First-principles data

DFT (r2SCAN) run on Sc2(SeO3)2(SeO4) in P21/c, at 300 K finished: lattice thermal conductivity of a polycrystal with 100 nm grains = 0.99 W m⁻¹ K⁻¹, anharmonic phonon line width in % of frequency (heat-capacity-weighted average) = 4.5
DFT (r2SCAN) run on cation-ordered rock-salt lithium orthoniobate, absolute temperature 300 K finished: lattice thermal conductivity of a polycrystal with 100 nm grains = 2.9 W m⁻¹ K⁻¹, volumetric heat capacity at constant volume = 3.37 MJ/(m³ K), anharmonic phonon line width in % of frequency (heat-capacity-weighted average) = 3.8, 3rd-order/2nd-order force ratio in percent for thermal displacements with classical statistics = 16
DFT (r2SCAN) run on La(CO3)(OH) in P212121, at 300 K finished: lattice thermal conductivity of a polycrystal with 100 nm grains = 1.7 W m⁻¹ K⁻¹, lattice thermal diffusivity (D_lat) = 0.89 mm²/s, anharmonic phonon line width in % of frequency (heat-capacity-weighted average) = 3.4
r2SCAN+U run on CsFe(SO4)2 in P-3, absolute temperature 300 K finished: lattice thermal conductivity of a polycrystal with 100 nm grains = 1.5 W m⁻¹ K⁻¹, lattice thermal diffusivity (D_lat) = 0.96 mm²/s, anharmonic phonon line width in % of frequency (heat-capacity-weighted average) = 3.1
DFT (r2SCAN) run on barium aluminate in Ama2, absolute temperature 300 K finished: lattice thermal conductivity of a polycrystal with 100 nm grains = 2.0 W m⁻¹ K⁻¹, anharmonic phonon line width in % of frequency (heat-capacity-weighted average) = 5.4